DFT results

Formula, Space group, Method, Result, experiment
MgPd₆GaB, F4̄3m, r²SCAN, density 9.60 g/cm³; cohesive energy 4.47 eV/atom; states at Fermi level 0.115 per eV per atom, -
BaCdIn3, I-4m2, r²SCAN, density 6.70 g/cm³; energy above competing phases -6 meV/atom; cohesive energy 2.55 eV/atom; states at Fermi level 0.31 per eV per atom, -
KCrHfS₄, P2/m, r²SCAN, density 3.87 g/cm³; cohesive energy 4.77 eV/atom, -
Li3FeMoO5, P-1, r²SCAN+U, density 4.53 g/cm³; energy above competing phases 20 meV/atom, -
GaSeBr, Pnma, r²SCAN+rVV10, density 4.64 g/cm³; energy above competing phases -39 meV/atom; cohesive energy 3.24 eV/atom, GaSeBr (phase not stated): density = 3.96 g/cm³
AcScO3, R3m, r²SCAN+rVV10, density 6.61 g/cm³; energy above competing phases 255 meV/atom; cohesive energy 6.96 eV/atom, -
potassium tin iodide, R3c, r²SCAN+rVV10, density 4.07 g/cm³; energy above competing phases 32 meV/atom; cohesive energy 2.71 eV/atom, -
La2RhIn8, P4/mmm, r²SCAN, density 7.78 g/cm³; energy above competing phases -2 meV/atom; cohesive energy 3.54 eV/atom; states at Fermi level 0.39 per eV per atom, -
Pt2Zn2SnSb, P-4m2, r²SCAN+rVV10, density 10.87 g/cm³; energy above competing phases 51 meV/atom; cohesive energy 4.11 eV/atom; states at Fermi level 0.39 per eV per atom, -
TbHgPb, P6̄2m, r²SCAN, density 11.68 g/cm³; energy above competing phases 145 meV/atom; states at Fermi level 0.71 per eV per atom, -
indium titanate, Imm2, optB86b-vdW, density 5.50 g/cm³; energy above competing phases 72 meV/atom, In2TiO5 (Pnma): density = 6.25 g/cm³ (measured density)
La₂FePdO₆, C2/m, r²SCAN, density 7.07 g/cm³; energy above competing phases 42 meV/atom; cohesive energy 5.82 eV/atom, -
tantalum oxyphosphate, Pnma, r²SCAN, density 4.75 g/cm³; energy above competing phases -173 meV/atom; cohesive energy 6.46 eV/atom, -
Pt5Al2B, Cmmm, GGA-PBE, density 15.29 g/cm³; energy above competing phases 115 meV/atom; cohesive energy 5.67 eV/atom; states at Fermi level 0.29 per eV per atom, -
Lu2BiO2, I4/mmm, r²SCAN+rVV10, density 10.49 g/cm³; energy above competing phases -59 meV/atom; cohesive energy 6.40 eV/atom; states at Fermi level 0.11 per eV per atom, -
LiZnI₆Br, P1, r²SCAN, density 4.22 g/cm³; cohesive energy 1.89 eV/atom, -
tantalum pentoxide, C2/m, r²SCAN, density 7.59 g/cm³; energy above competing phases 14 meV/atom; cohesive energy 7.38 eV/atom, Ta2O5 (orthorhombic): density = 8.27 g/cm³; Ta2O5 (rhombic): cohesive energy = 7.1745 eV per atom (0 K)
MgAl3Te4I, P-3m1, r²SCAN+rVV10, density 4.32 g/cm³; energy above competing phases 18 meV/atom; cohesive energy 3.37 eV/atom, -
Ba2SrO3, I4/mmm, r²SCAN+rVV10, density 5.75 g/cm³; energy above competing phases 27 meV/atom; cohesive energy 5.36 eV/atom, -
L21 Fe₂VSi, -, r²SCAN, density 7.11 g/cm³; energy above competing phases -21 meV/atom; cohesive energy 5.03 eV/atom; states at Fermi level 0.36 per eV per atom, -
LaTe₂O₅Cl, Amm2, r²SCAN+rVV10, density 5.37 g/cm³; energy above competing phases 66 meV/atom; cohesive energy 4.66 eV/atom, -
potassium arsenite, Pbcm, r²SCAN, density 3.36 g/cm³; energy above competing phases -50 meV/atom, -
LiAlP2S6, Fdd2, r²SCAN, density 2.19 g/cm³; energy above competing phases 6 meV/atom; cohesive energy 3.73 eV/atom, -
high-pressure δ-vanadium pentoxide, -, r²SCAN, density 4.23 g/cm³; cohesive energy 5.79 eV/atom, "V2O5 (Pmmn): density = 3.357 g/cm³, cohesive energy = 5.56 eV per atom"
gallium oxide, C2, r²SCAN, density 5.74 g/cm³; cohesive energy 4.82 eV/atom, Ga2O3 (C2/m): cohesive energy = 4.94 eV per atom (heats of formation); Ga2O3 (hexagonal): density = 6440 kg/m³
Nb₂O₂Br₃Cl, P1, r²SCAN+D4, density 4.48 g/cm³; energy above competing phases 4 meV/atom, -
K2PbW2O8, R-3m, r²SCAN+rVV10, density 6.09 g/cm³; energy above competing phases 13 meV/atom; cohesive energy 5.67 eV/atom, -
NaLiTa₂N₄, R3̄m, r²SCAN, density 8.34 g/cm³; energy above competing phases 25 meV/atom; cohesive energy 5.89 eV/atom, -
ThSnTe, I4/mmm, r²SCAN+rVV10, density 8.99 g/cm³; energy above competing phases -126 meV/atom; cohesive energy 5.26 eV/atom; states at Fermi level 0.19 per eV per atom, -
Ba₃ZrSb₂O₉, P3m1, r²SCAN, density 6.48 g/cm³; cohesive energy 5.49 eV/atom, -
Pt2AlP, Pmn21, r²SCAN, density 12.07 g/cm³; states at Fermi level 0.253 per eV per atom, -
Sr₂CuBeSi₂, P6̄m2, r²SCAN, density 3.80 g/cm³; energy above competing phases 67 meV/atom; states at Fermi level 0.25 per eV per atom, -